Calculated properties

## amorphous Al₂O₃ with 7.2 OH per 100 Å² of surface, reaction O-H* + Mo(NtBu)2(NMe2)2 → O-Mo(NtBu)2(NMe2)* + HNMe2 (Mo(NtBu)2(NMe2)2 = bis(tert-butylimido)bis(dimethylamido)molybdenum) at a full inhibitor layer of aniline (bound by aniline + OH* → C6H6N* + H2O; 4.5 per nm²), 1.11 nm² periodic slab model
ωB97M-V//r2SCAN+rVV10 results
remark: not checked against measurements; a surface atom is drawn up, over an unknown barrier; crowded by its periodic images; from a constrained structure, not a true saddle; one patch of a glass that a learned potential made; the slab has a lower form
activation barrier (from the adsorbed state): 10.02 eV

## gas-phase reaction CH2C(NH2)NH2 → CH2CNH2 + NH2
a collision-limit estimate on r2SCAN-D4//PBE0-D3(BJ) with Lindemann falloff results
remark: not checked against measurements
log10 of an upper bound on the rate constant in s⁻¹ (300 °C, in 100 Pa of N2): -16.9

## reaction cod* → cyclo[CCH2CH2CHCHCH2CH2CH]* + H* on Ru(0001), cod: 1,5-cyclooctadiene
RPBE//rev-vdW-DF2 results
activation barrier from the adsorbed reactant: 0.22 eV
energy of the transition state relative to the gas-phase reactant: 0.11 eV

## amorphous MgSiO3, reaction Si-O + H2O → Si-OH + H-O of one molecule with one Si-O bond, at one 1.71 Å bond picked for a low product, with the attacked Si bonded to 4 O, and the leaving O to 2 Si and 1 Mg at angles of 112° and 112° to the bond, at the transition state
r2SCAN+rVV10 results
remark: a learned potential made the glass; other bonds change too
Bader charge of the attacked Si: 3.22 e
Bader charge of the leaving O: -1.56 e
Bader charge of the molecule's O: -1.41 e
Bader charge of the transferred H: 0.66 e

## gas-phase dissociation Ir(acac)2⁺ → Ir(acac) + acac⁺ (rearranged), acac: acetylacetonato
ωB97M-V//ωB97X-D3(BJ) results
remark: not checked against measurements
dissociation energy at 0 K: 6.47 eV

## La-doped wurtzite Al₀.₈₃Sc₀.₁₇N with La on 8.33% of cation sites, zero stress, single Al₃₆Sc₈La₄N₄₈ SQS, homogeneous polarization switching via the nonpolar h-BN-like phase
LDA results
remark: the same calculation in r2SCAN+rVV10 missed its lab check; real films switch at far lower fields
intrinsic coercive field from the path's steepest slope (forward): 19.7 MV/cm
intrinsic coercive field from the path's steepest slope (backward): 21.7 MV/cm

## Au (Fm-3m), unsupported (111) film with a thickness of 1.43 nm, made, 6 monolayers
RPBE on rescaled r2SCAN geometries results
remark: not checked against measurements
excess energy over the bulk crystal (0 K): 0.083 eV/atom
excess energy per nominal surface area (0 K): 0.52 J/m²

## Si₂N₂O glass, reaction Si-N + HBr → Si-Br + H-N of one molecule with one Si-N bond, at one 1.78 Å bond picked as typical, with the attacked Si bonded to 1 O and 3 N, and the leaving N to 3 Si at angles of 123° and 123° to the bond, before the molecule comes
r2SCAN+rVV10 results
remark: a learned potential made the glass
Bader charge of the attacked Si: 3.12 e
Bader charge of the leaving N: -2.29 e

## amorphous In-Ga-Zn oxide (In:Ga:Zn = 1:1:2), O atom (bonded to 1 Ga and 2 Zn; 3.71 Å from the defect) at an O vacancy holding one H (charge -1; as H on metal; the missing O was bonded to 2 In and 2 Zn; nearest metals In at 1.7 Å, Zn at 1.9 Å, Zn at 2.0 Å, Zn at 2.6 Å and Zn at 3.3 Å)
HSE06 on r2SCAN geometries results
remark: such values missed their lab check; a learned potential made the glass; it may ionize in a larger cell; metals trap two of the electrons, and in HSE06 such forms are almost never as stable as charge +1; includes a lasting rearrangement of the glass
quadrupole coupling C_Q of ¹⁷O: 4.42 MHz

## reduced-density amorphous InGaZnO₄ (ρ = 5.24 g cm⁻³), In atom (neighbours O at 2.13, 2.15, 2.17, 2.18, 2.22 and 2.45 Å; nearest metal In at 3.22 Å; 4.48 Å from the defect) at an O vacancy (charge +1; the missing O was bonded to 2 In and 1 Zn; nearest metals In at 2.0 Å, In at 2.0 Å, Zn at 2.2 Å, Zn at 3.1 Å and Ga at 3.1 Å)
HSE06 on r2SCAN geometries results
remark: not checked against measurements; a learned potential made the glass; this method's Ga and In couplings were 30 to 70% too small in two measured radicals; the isotropic part lacks core polarization; this form is never the stable one in HSE06
isotropic ¹¹⁵In hyperfine coupling: 82.2 MHz
principal ¹¹⁵In hyperfine value (smallest in size): 80.4 MHz
principal ¹¹⁵In hyperfine value (middle in size): 80.9 MHz
principal ¹¹⁵In hyperfine value (largest in size): 85.3 MHz

## Al(N(CH3)2)Cp adsorbed on Al-terminated θ-CuAl2(001)
rev-vdW-DF2 results
remark: this method missed its lab check
formation energy (against Al(s), CH4(g), NH3(g) and H2(g)): 5.76 eV

## α-quartz SiO2 (P3221), N on O's site next to interstitial Cu, charge +2, spin 1, about C1 symmetry, nucleus: Cu with 1 N at 1.85 Å and 2 O at 1.91 to 2.21 Å, part of the defect, 1.85 Å from the atom with the most spin
r2SCAN on HSE06 geometries results
net spin on the atom (in its Voronoi cell): 0.688 electrons

## *Ti(NH)I₄ + *H → *Ti(NH)I₃ + *HI on the mixed N/Ti-terminated TiN(100) surface
harmonic transition-state theory on r2SCAN+rVV10//rev-vdW-DF2 results
remark: the same calculation in rev-vdW-DF2 missed its lab check on barriers; the barrier may be too low, as DFT didn't follow the whole path
log10 of the forward rate constant in s⁻¹ (200 °C, per site at unit coverages): -2.4
log10 of the forward rate constant in s⁻¹ (300 °C, per site at unit coverages): 0.3
log10 of the forward rate constant in s⁻¹ (400 °C, per site at unit coverages): 2.2
log10 of the backward rate constant in s⁻¹ (300 °C, per site at unit coverages): 3.1

## the gas-phase dissociative electron attachment e⁻ + MnCp(NH2) → MnCp + NH2⁻
B2GP-PLYP-D3(BJ)//ωB97X-D3(BJ) results
remark: not checked against measurements
thermochemical threshold energy at 0 K: 2.60 eV

## hydrolytic Ge–Ge scission of Ge(SiH₃)₂(OH)-GeH₃, a cluster model for SiGe, in water, associative route in pure H₂O, 3 explicit waters in addition to the reactants
r2SCAN-D4/SMD//B3LYP-D4 results
remark: this method missed its lab check; ωB97M-V's barriers for Ge and SiGe are far above those from measured etch rates
Gibbs energy barrier at 25 °C (largest rise from the reactants or any minimum reached first): 135.9 kJ/mol
log10 of the Eyring rate per bond in s⁻¹ (25 °C, in pure water): -11.0

## otherwise H-covered Si(001) with a (2×1) reconstruction, reaction GeH2* → Ge* + H2(g) (elimination from an adsorbed fragment; the group's H leaves with one of its own H atoms) bridging neighbouring atoms of two dimers in one row (Si and Si), 2.36 nm² simulation cell
transition-state theory on HSE06-D3(BJ)//r2SCAN+rVV10 results
remark: not checked against measurements
log10 of the rate constant of crossing the barrier in s⁻¹ (400 °C): 1.6
log10 of the rate constant of crossing the barrier in s⁻¹ (600 °C): 4.4
log10 of the rate constant of crossing the barrier in s⁻¹ (800 °C): 6.2
log10 of the rate constant of crossing the barrier in s⁻¹ (1000 °C): 7.4

## gaseous CoO2, name: cobalt dioxide
ωB97X-D3(BJ) results
remark: a ground state's spin is unsure
zero-point energy: 0.101 eV

## CH₃NH₂* → CH₃* + NH₂* on Ni/Si-terminated NiSi(111)
r2SCAN+rVV10//rev-vdW-DF2 results
remark: not checked against measurements
reaction energy (each species adsorbed separately): -1.22 eV

## Ta5Ga3 (I4/mcm), r2SCAN structure
r2SCAN + SOC results
product ρλ of resistivity and mean free path (constant mean free path, along a): 37.8 ×10⁻¹⁶ Ω m²
product ρλ of resistivity and mean free path (constant mean free path, along c): 14.6 ×10⁻¹⁶ Ω m²
product ρλ of resistivity and mean free path (constant mean free path, from the conductivity's mean over directions): 24.7 ×10⁻¹⁶ Ω m²

## TiF₃ adsorbed on Al-terminated γ-TiAl(110)
RPBE//rev-vdW-DF2 results
remark: the same calculation in rev-vdW-DF2 missed its lab check on binding energies; may include the slab's own magnetism
harmonic free energy of adsorption at 10 Pa (200 °C): -0.41 eV
harmonic free energy of adsorption at 10 Pa (300 °C): -0.13 eV
harmonic free energy of adsorption at 10 Pa (400 °C): 0.15 eV

## gaseous GeMe2(NH2), name: amidodimethylgermanium
ωB97M-V//ωB97X-D3(BJ) results
remark: not checked against measurements
vertical ionization energy: 7.01 eV
adiabatic ionization energy: 5.92 eV
vertical electron affinity: 0.49 eV
adiabatic electron affinity: 1.24 eV
anion vertical detachment energy: 1.95 eV

## extra H atom at an interstitial site near the amorphous ZrO₂/amorphous SiO₂ interface, 0.8 Å deep in the amorphous SiO₂ measured from interface #1, number of bonds: 1 to O for charge +1 e, 1 to Zr for charge -1 e
HISS results
remark: one site in one model; includes a wider rearrangement of the stack; not converged with the cell's size; its depth differs with its charge; the same calculation in HSE06 missed its lab check
transition level above valence band of amorphous ZrO2 (+1/-1): 4.22 eV

## the gas-phase reaction WF6 + HOSiH2OSiH2OH → W(OSiH2OSiH2OH)F5 + HF, path: proton relay through the neighboring OH; second reactant: a molecular model of a pair of neighbouring silanols; surface modeled: silica
transition-state theory with Eckart tunneling on PBE0-D3(BJ)//ωB97X-D3(BJ) results
remark: not checked against measurements; the direct proton transfer may be lower
log10 of the rate constant in cm³ molecule⁻¹ s⁻¹ (100 °C, high-pressure limit): -24.1
log10 of the rate constant in cm³ molecule⁻¹ s⁻¹ (200 °C, high-pressure limit): -22.6
log10 of the rate constant in cm³ molecule⁻¹ s⁻¹ (300 °C, high-pressure limit): -21.6
log10 of the rate constant in cm³ molecule⁻¹ s⁻¹ (400 °C, high-pressure limit): -20.9

## transition state for MoOF₄ + SiH(NH₂)₃ → MoH(O)F₃ + SiF(NH₂)₃ in the gas phase, singlet path; second reactant: a molecular model of a hydride on nitride; surface modeled: silicon nitride
ωB97X-D3(BJ) results
remark: another of the model's groups binds in the highest saddle, which may lie too low
magnitude of the imaginary frequency: 136 cm-1
Mo-Si distance (additional bond between the two reactants): 2.78 Å
Mo-Si Mayer bond order (additional bond between the two reactants): 0.25
Mo-N distance (additional bond between the two reactants): 2.28 Å
Mo-N Mayer bond order (additional bond between the two reactants): 0.51
total Hirshfeld charge on the first reactant's atoms: -0.28 e

## gaseous MoCl(CO)5, name: pentacarbonylchloromolybdenum
r2SCAN-D4//ωB97X-D3(BJ) results
remark: not checked against measurements
vertical ionization energy: 8.28 eV
adiabatic ionization energy: 8.09 eV
vertical electron affinity: 3.22 eV
adiabatic electron affinity: 3.59 eV
anion vertical detachment energy: 3.78 eV

## the gas-phase dissociation OsF4 → OsF3 + F
r2SCAN-D4//ωB97X-D3(BJ) results
remark: not checked against measurements; a ground state's spin is unsure
bond dissociation energy at 0 K: 4.47 eV

## In-Ga-Zn oxide (amorphous, 4:2:3 metal atomic ratio), H atom (of a hydroxyl; nearest O at 0.970 and 2.21 Å; its O has Zn at 2.01 Å (which has 4 O), Zn at 2.26 Å (5 O), In at 2.32 Å (6 O)) at interstitial H (charge -1; as a hydroxyl; nearest metals Zn at 2.3 Å, Zn at 2.5 Å, Zn at 2.7 Å, In at 2.7 Å and In at 2.8 Å)
r2SCAN results
remark: such values missed their lab check, which had only other elements; a learned potential made the glass; it may ionize in a larger cell; metals trap two of the electrons, and in HSE06 such forms are almost never as stable as charge +1
quadrupole coupling C_Q of ²H: 0.290 MHz
field-gradient asymmetry η: 0.08

## orthorhombic Pca2_1 Hf₀.₅Zr₀.₅O₂ with La and Y on 3.12% and 3.12% of the cation sites and compensating V_O on 1.56% of the O sites, stress-free boundary conditions, one quasirandom Hf₁₅Zr₁₅LaYO₆₃ simulation cell, whole-cell polarization switching that swaps polar and spacer layers
r2SCAN+rVV10 results
remark: not checked against measurements; the band's highest image may be no saddle; another path to the same state is lower
switching barrier: 97.4 meV per formula unit

## Sn_Si in Mo₃Si(110) (Si termination, depth 3.2 Å)
rev-vdW-DF2 results
remark: this method missed its lab check on pure metals
substitution energy (Sn taken from solid α-Sn, Si returned to solid Si): 1.69 eV

## amorphous Si₃N₄ with surface densities of 4.3 NH₂ and 4.3 NH per nm², reaction N-H* + RuCpEt(CO)2 → N-RuEt(CO)2* + CpH (RuCpEt(CO)2 = dicarbonyl(cyclopentadienyl)(ethyl)ruthenium) at a full inhibitor layer of acetic acid (bound by AcOH + NH2* → C2H3O2* + NH3; 4.3 per nm²), 1.16 nm² periodic slab model
r2SCAN+rVV10 results
remark: one patch of a glass that a learned potential made; the slab has a lower form
Bader charge of the reacting N atom at the transition state: -2.00 e
Bader charge of the reacting H atom at the transition state: 0.35 e
Bader charge of the reacting Ru atom at the transition state: 0.94 e
Bader charge of the reacting C atom at the transition state: -0.17 e

## C (Fd-3m), As_C at a Lomer edge dislocation, Burgers vector 1/2⟨110⟩, line along ⟨110⟩, glide plane (001), core structure: 5/7 ring, one defect per 10.1 Å of line
HSE06 on r2SCAN geometries results
remark: not checked against measurements; the crystal between the cell's cores is strongly sheared
most stable charge state (at the core, Fermi level at mid-gap): 1 e
most stable charge state (in the bulk, Fermi level at mid-gap): 1 e
transition level above the bulk valence band (+1/0, at the core): 2.80 eV
transition level above the bulk valence band (0/-1, at the core): 3.81 eV
transition level above the bulk valence band (+1/0, in the bulk): 5.06 eV

## one titanium atom on an unsupported, defect-free monolayer of 1H-WSe₂, relaxed adsorption geometry
r2SCAN+rVV10 results
Bader charge of Ti: 0.81 e
Hirshfeld moment of Ti: 2.60 μB
net spin moment: 4 μB
shortest Ti-Se distance: 2.54 Å
shortest Ti-W distance: 3.29 Å